Computed values

At the r2SCAN+rVV10 level, Sb(0001)/IrO2(100) (remark: this method failed its lab check) shows a work of separation of 1.56 J/m², a work of adhesion (at most twice the metal's surface energy) of 0.60 J/m² and a contact angle of 0 degrees.
According to r2SCAN+rVV10, Cr(110) on SiO2(100) (rutile structure) (remark: the interface didn't stay intact; this method failed a lab check: a work of adhesion's change between two substrates) has a work of separation of 1.11 J/m², a work of adhesion (at most twice the metal's surface energy) of 1.11 J/m² and a contact angle of 130 degrees.
At the r2SCAN+rVV10 level, Fm-3m ZrO2(110), distorted by relaxation, on Fm-3m TiC(100) (remark: an idealized interface; this method failed its lab check) shows an inverse interface capacitance with frozen ions of 3.3 m²/F and an added equivalent oxide thickness with frozen ions of 1.1 Å.
According to HSE06 + SOC, the AlAs0.125Sb0.875/Hg0.3125Cd0.6875Se heterojunction on AlAs0.125Sb0.875(110) has a hole barrier from the first layer into the second of 0.794 eV, a calculated first layer's gap of 1.518 eV and a calculated second layer's gap of 0.806 eV.
At the r2SCAN+rVV10 level, Pd(001)/C49-structured TiSi2(010) shows a spacing of 1.19 Å.
According to r2SCAN+rVV10, monolayer GeS on PtTe2 has a unrelaxed work of separation of 0.333 J/m², a spacing of 3.205 Å, a work function of the contact of 4.388 eV and a change of vacuum level on adding the sheet of -0.021 eV.
At the r2SCAN+rVV10 level, a film of monoclinic As2Te3(001) on cubic ZrO2(111) shows a work of separation of 0.35 J/m², a shortest distance across of 1.83 Å and an interface dipole of 0.21 eV.
At the r2SCAN with HSE06 band edges level, ZrIr2 on 4H-SiC(0001) (remark: this method failed its lab check) shows an electron barrier of 1.60 eV and a hole barrier of 1.53 eV.
At the r²SCAN level, the PtTe/ZnS(110) interface shows an interface energy of 1.06 J/m².
At the r2SCAN+rVV10 level, a film of pyrochlore La2Zr2O7(110) on monoclinic Bi2In4S9(001) shows a work of separation of 0.88 J/m², a shortest distance across of 2.09 Å and an interface dipole of -1.44 eV.
At the r2SCAN with HSE06 band edges level, the TaCr2/SiGe(001) interface (remark: this method failed its lab check) shows an electron barrier of 0.62 eV and a hole barrier of 0.42 eV.
According to r2SCAN with hybrid band edges, an InGaP2 channel with an amorphous Si2Ta2O9 dielectric (remark: a learned potential made the glass; this method failed its lab check) has an electron barrier of 1.655 eV and a hole barrier of 3.36 eV.